Simulation summary

At the transition-state theory on r2SCAN+rVV10 level, the reaction [C6H4N3]* + HfCp(NMe2)3 → NMe2* + [C6H4N3]Hf(C5H5)(NMe2)2* (HfCp(NMe2)3 = (cyclopentadienyl)tris(dimethylamido)hafnium) at a full inhibitor layer of benzotriazole (bound by benzotriazole + OH* → C6H4N3* + H2O; 4.2 per nm²) on a-HfO2 (6.7 OH/nm²) (1.19 nm² cell, gas at 10 Pa) (remark: not checked against measurements; a higher saddle may lie on the way; a product has no bond to the surface, and might desorb; from a constrained structure, not a true saddle; one patch of a glass that a learned potential made; with estimated vibrations) shows a log10 of the net rate per site in s⁻¹ at 150 °C, for this reaction in the absence of competing ones of -30.6, a log10 of the net rate per site in s⁻¹ at 250 °C, for this reaction in the absence of competing ones of -26.1 and a log10 of the net rate per site in s⁻¹ at 350 °C, for this reaction in the absence of competing ones of -23.1.
At the r2SCAN+rVV10 level, the reaction SiMe2(C2H4CF3)(NMe2) → C7H15F3NSi* + H* (by C-H scission, on the surface's metal atoms; SiMe2(C2H4CF3)(NMe2) = (dimethylamino)dimethyl(3,3,3-trifluoropropyl)silane) on TiN(100) (clean surface) (1.16 nm² cell) shows a QTAIM charge of the reacting Ti atom at the transition state of 1.84 e, a QTAIM charge of the reacting C atom at the transition state of -1.10 e and a QTAIM charge of the reacting H atom at the transition state of -0.20 e.
According to transition-state theory on rev-vdW-DF2//r2SCAN+rVV10, the reaction SiH3(NiPr2) → SiH3* + NiPr2* (SiH3(NiPr2) = (diisopropylamino)silane) at a full inhibitor layer of butanethiol (bound by BuSH → C4H9S* + ½ H2; 6.1 per nm²), less one molecule per cell, on bare W(110) (1.48 nm² cell, gas at 10 Pa) (remark: not checked against measurements; from a constrained structure, not a true saddle; the reference layer relaxed to a lower form; with estimated vibrations) has a common logarithm of the forward reaction rate coefficient (per second, from the adsorbed state) at 250 °C of -28.8.
According to transition-state theory on rev-vdW-DF2//r2SCAN+rVV10, the reaction C6H6O3P* + H* → C6H6 + HO3P* at a full inhibitor layer of phenylphosphonic acid (bound by PhPO3H2 + OH* → PC6H6O3* + H2O; 3.4 per nm²) on amorphous SiO2 with 4.1 OH per nm² (1.45 nm² cell) (remark: r2SCAN+rVV10 missed its lab check on layers' densities and losses; one patch of a glass that a learned potential made; other bonds change too; the slab has a lower form; with estimated vibrations) has a log10 of the forward reaction rate constant in s⁻¹, T = 250 °C of -15.5.